DFT results

PBEsol+DMFT at 600 K gives orthorhombic BeMnO₂ [#33] (double counting: following, bands: pbesol, kelvin: 600) a magnetic ions' share of the states at the poorer edge of the gap by DMFT, taken as 0 if there is no gap or a wide band sets it of 0.00 %.
r²SCAN+DMFT at 600 K with a fixed double counting gives YCo4Cu [P-6m2] (double counting: fixed, bands: r2scan, kelvin: 600) a magnetic ions' share of the states at the poorer edge of the gap by DMFT, taken as 0 if there is no gap or a wide band sets it of 0.00 %.
r²SCAN+DMFT at 600 K with a fixed double counting gives orthorhombic Ni₃Pd₅Te [#38] (double counting: fixed, bands: r2scan, kelvin: 600) a magnetic ions' share of the states at the poorer edge of the gap by DMFT, taken as 0 if there is no gap or a wide band sets it of 0.00 %.
r²SCAN+DMFT at 600 K gives triclinic Ag₃Cu₄O₈ [#2] (double counting: following, bands: r2scan, kelvin: 600) a magnetic ions' share of the states at the poorer edge of the gap by DMFT, taken as 0 if there is no gap or a wide band sets it of 0.00 %.
r²SCAN+DMFT at 600 K gives trigonal Be₂V(PO₄)₂ [#165] (double counting: following, bands: r2scan, kelvin: 600) a magnetic ions' share of the states at the poorer edge of the gap by DMFT, taken as 0 if there is no gap or a wide band sets it of 88 %.
r²SCAN+DMFT at 600 K with U = 5 eV and a fixed double counting predicts that tetragonal Ni₂Pd₅Sn [#123] (u: 5.0, double counting: fixed, bands: r2scan, kelvin: 600) has a magnetic ions' share of the states at the poorer edge of the gap by DMFT, taken as 0 if there is no gap or a wide band sets it of 0.00 %.
r²SCAN+DMFT at 600 K with a fixed double counting gives cubic Ti₇VRu₁₆Ge₈ [#225] (double counting: fixed, bands: r2scan, kelvin: 600) a magnetic ions' share of the states at the poorer edge of the gap by DMFT, taken as 0 if there is no gap or a wide band sets it of 0.00 %.
r²SCAN+DMFT at 600 K with a fixed double counting gives orthorhombic FeB [#63] (double counting: fixed, kelvin: 600) a magnetic ions' share of the states at the poorer edge of the gap by DMFT, taken as 0 if there is no gap or a wide band sets it of 0.00 %.